Calculated properties

According to MACE-MPA-0 (machine-learned potential), FeGe2 [Fmmm] (at 5 GPa) has an atomic volume of 14.0 Å3/atom.
At the DFT (r2SCAN) level, SiGe2 [P3m1] shows an atomic volume of 21.9 Å3/atom.
According to PET-OMat-S+D3(BJ) (machine-learned potential), HgSnS3 [R-3] has a minimum optical phonon frequency ω_min at the Γ point (imaginary modes negative) of 42.54 cm⁻¹.
According to DFT-PBEsol, Li2TaNbO6 [R-3] (+1.5% uniaxial strain along [11-20]) has an atomic volume of 10.7 Å3/atom.
At the DFT-PBEsol level, ZrTiNb4N6 [C2] (under 6 GPa pressure) shows a calculated electronic band gap of 0.00 eV.
According to PET-OMat-S+D3(BJ) (machine-learned potential), ε-indium monoselenide has an atomic volume of 29.3 Å3/atom.
According to RPBE, Ba2PbSnO6 [Fm-3m] (remark: doubtful) has a longitudinal acoustic velocity (polycrystalline average) of 5.095 km/s, an isotropic aggregate VS of 3.074 km/s and a θD from the mean sound velocity of 397.9 K.
At the DFT-PBEsol level, OsFe5Pt2 [Cmmm] (remark: doubtful: it includes the strain energy of another functional's geometry) shows a formation energy per atom of 0.02 eV per atom.
At the DFT (r2SCAN) level, ordered W0.25Mo0.75 [P2/m] shows an electronic DOS in a window of about ±0.2 eV centered on the Fermi energy of 0.519 states/eV per atom.
According to rev-vdW-DF2, ScB2N3 [P6_3/mcm] has a minimum optical phonon frequency ω_min at the Γ point (imaginary modes negative) of -187.9 cm⁻¹.
According to AM05, ordered Mg0.4Zn0.6O [Cm] (remark: doubtful) has a direction-averaged hole mass mh (harmonic mean) of 0.751 m₀.
At the DFT-PBE level, LuNi2Si2 [I4/mmm] shows a calculated density of 7.921 g/cm³, a ⟨dNN⟩ of 2.437 angstrom, a lattice constant a of 3.920 angstrom, a c-axis lattice parameter of 9.511 angstrom and an average nearest-neighbor distance at the 16-coordinate Lu site of 3.048 angstrom.
At the DFT (LDA) level, TiSi2O6 [C222] (C222 configuration, 33% heteroatomic pairs) shows a calculated density of 2.413 g/cm³, a ⟨dNN⟩ of 1.652 angstrom, a lattice constant a of 5.218 angstrom, a b lattice parameter of 9.017 angstrom and a c-axis lattice parameter of 11.70 angstrom.
According to HSE06@PBE, CuPt-ordered In0.5Ga0.5P [R3m] has a calculated min. direct gap of 1.477 eV. As measured, it has a band gap of 1.8 eV (CuPt-ordered, 298 K, spontaneously ordered sample, approximate value).
At the MACE-MPA-0 (machine-learned potential) level, NaLaSn2O6 [Fm-3m] shows a formation energy per atom of -2.16 eV per atom.
At the DFT (r2SCAN) level, an isolated sheet of SnSb2Te4 (in-plane εxx = εyy = +3%) shows a calculated min. direct gap of 0.823 eV.